Ti₃W₃Al₂ (10-10) in R32, d_slab = 8.2 Å by DFT (r2SCAN) -> WF 4.0 eV
Mg₂Sc₆O (1 1 1) in Fm-3m, d_slab = 5.2 Å by DFT (r2SCAN) -> WF 3.9 eV
CaCu₂Al (11-20) in R3m, d_slab = 10.4 Å by DFT (PBEsol) -> WF 3.9 eV
LaPdSn2 in Cmcm, (100) surface, 11.2 Å film by DFT (PBEsol) -> WF 3.8 eV
Ti₄Al (1 0 0) in Imma, d_slab = 6.6 Å by r2SCAN+D3(BJ) -> WF 4.3 eV
Sr2Au3Al6 in P-62m, (10-10) surface, 6.9 Å film by DFT (PBEsol) -> WF 3.5 eV
MgZrSn in P4/nmm, (100) surface, 10.2 Å film by hybrid DFT (HSE06) -> WF 3.8 eV
Fe₂Co (11-20) in P-6m2, d_slab = 3.6 Å by DFT (PBEsol) (remark: doubtful: the cells may differ in a second way, such as a distortion that only some of them made, so their differences needn't come from the stated change) -> WF 4.1 eV
MgAl₂B₆, (10-10) thin film, ~14 Å thick ({11-20} of the parent hexagonal lattice), outermost Al replaced by Sn by SG4 (remark: doubtful) -> WF 3.8 eV
Th₂Ge, (101) thin film, thickness of about 12 Å, with substitution of the outermost Ge by Zn by DFT (PBEsol) -> WF 3.2 eV
RhPt₄ (1 1 0) in I4/m, d_slab = 4.4 Å by DFT-LDA -> WF 5.8 eV
Mn₄FeNi₅ (1 0 1) in P4/mmm, d_slab = 10.7 Å by r2SCAN+rVV10 -> WF 4.0 eV
LuCrO4 in I41/amd, (110) surface, 9.9 Å film by DFT (PBEsol) -> WF 4.9 eV
HfPdCuSi₂ (1 0 0) in I-4m2, d_slab = 3.8 Å by hybrid DFT (HSE06) (remark: doubtful) -> WF 4.2 eV
PtNi₃Al₄ (1 0 0) in I4/mmm, d_slab = 10.3 Å by BEEF-vdW -> WF 5.0 eV
ScZn₂ (10-10) in P6₃/mmc, d_slab = 4.5 Å by DFT (r2SCAN) -> WF 3.6 eV
MgRu₂Al₃, (110) thin film, thickness: approx. 9 Å, indexing: ordered cell, substitution: In for outermost Al by rMS-RPBEl -> WF 4.1 eV
YZrAs (1 0 0) in P4/nmm, d_slab = 6.1 Å by vdW-DF-cx -> WF 3.7 eV
Ba₃Sr (1 0 0) in C2/m, d_slab = 15.3 Å by DFT (PBEsol) -> WF 2.4 eV
WCuAl in P3112, (0001) surface, 10.6 Å film by DFT (r2SCAN) -> WF 4.6 eV
Y₆C₂N (0 1 0) in C2/m, d_slab = 7.1 Å by hybrid DFT (HSE06) -> WF 2.9 eV
Ca6NiAs2 in P-62m, (10-10) surface, 6.8 Å film by DFT (r2SCAN) -> WF 2.6 eV
ZnAl₃ (1 1 0) in P4/mmm, d_slab = 6.0 Å by HISS -> WF 4.6 eV
PtIn₂ (3 1 1) in Fm-3m, d_slab = 3.8 Å by DFT (PBEsol) -> WF 3.8 eV
LiMoOsAl (1 1 0) in F-43m, d_slab = 8.5 Å by vdW-DF-cx -> WF 3.7 eV
Sc4SiTe3 in I4/mmm, (100) surface, 14.2 Å film by hybrid DFT (HSE06) -> WF 3.3 eV
W₂Fe₃P (10-10) in P6₃/mmc, d_slab = 12.3 Å by DFT (PBEsol) -> WF 4.7 eV
Sc₂Cu₂Zn₃ (1 0 0) in C2/m, d_slab = 12.5 Å by DFT (r2SCAN) -> WF 3.5 eV
PtPd₈Sn₂ (0 0 1) in Immm, d_slab = 5.9 Å by DFT (PBEsol) -> WF 4.9 eV
CaLaNi₄Ge₂ (11-20) in P-6m2, d_slab = 6.1 Å by hybrid DFT (HSE06) -> WF 3.4 eV
La6In2Sb in P-62m, (10-10) surface, 7.5 Å film by v2-sregTM -> WF 3.2 eV
YAu₂Al₂ (1 0 0) in I4/mmm, d_slab = 4.1 Å by r2SCAN+D3(BJ) -> WF 4.5 eV